Simulation summary

compound; symmetry; method; result
ZrNbSi; Pnma; r²SCAN; "mean Bader charge (Zr) 1.37 e; mean Bader charge (Nb) 0.32 e; mean Bader charge (Si) -1.69 e"
Zr4InSnN2; P-6m2, #187; r²SCAN; "mean Bader basin volume (Zr) 14.7 Å³; mean Bader basin volume (In) 27.6 Å³; mean Bader basin volume (Sn) 27.2 Å³; mean Bader basin volume (N) 12.7 Å³"
Ba5In2; C2/c; r²SCAN; nearest neighbours (Ba–In) 3.48 Å
KAg2ZrF8; P-1; r²SCAN; "electron mass (at 15° from [101]) 12 m_e; electron mass (at 15° from the normal to the ac plane) 40 m_e"